First-principles data

## hydroxylated wz-ZnO(0001) (5.6 μ-OH nm⁻²), surface O atom (bonded to H and Zn; accepting 2 H bonds from O; 0.6 Å above the adsorbate-free surface's top heavy atom) beside intact adsorbed H2O, coverage 0.92 × 10¹⁴ cm⁻²
r2SCAN on r2SCAN+rVV10 geometries results
remark: the slab has an unscreened polarization field; a bond of the surface opens
atoms-in-molecules (AIM) charge on O in the ground state: -1.27 e
Bader charge on O in the core-hole state, including the charge of the hole: -0.81 e

## surface reaction CH3CH2OH_ads → CH3CH2O_ads + H_ads on Mo(110) with 1.7 × 10¹⁴ cm⁻² of preadsorbed C6H6, periodic surface cell of 1.75 square nanometres
harmonic transition-state theory on r2SCAN+rVV10//rev-vdW-DF2 results
remark: the same calculation in rev-vdW-DF2 missed its lab check on clean surfaces' barriers
log10 of the forward rate constant in s⁻¹ at 200 °C: 13.0
log10 of the forward rate constant in s⁻¹ at 300 °C: 13.1
log10 of the forward rate constant in s⁻¹ at 400 °C: 13.1
log10 of the reverse rate coefficient in s⁻¹ per surface site at 300 °C, for unit coverages of the reacting species: -3.4

## Sb2Te3, Te PKA, tetradymite, 140-atom cell, T = 0 K, lattice relaxed with r2SCAN+rVV10, knock-on atom with 3 Sb neighbours, direction about 3° from pointing straight away from one of them, 86° from pointing straight at a bonded neighbour, 122° to the c axis, 1.2 Å miss distance from the Te atom 3.7 Å ahead, one MD trajectory, recoil energy 11.9 eV
r²SCAN results
remark: not checked against measurements
stored energy of the relaxed damage: 3.27 eV

## adsorbed H monomer on clean NiSi(010) (Miller indices referred to the Pnma cell with shortest edge b)
r2SCAN+rVV10 results
remark: the thin slab distorts; the surface is metastable, as it has a lower form
shortest distance to an Ni atom at the transition state of the lowest-barrier hop: 1.62 Å
saddle-point height over the outermost atom of the clean surface, lowest-energy hopping path: 0.82 Å
Bader charge at the saddle point of the lowest-barrier hop: -0.36 e
abs(μ_spin) on the adatom (Hirshfeld, easiest-hop saddle): 0.00 μ_B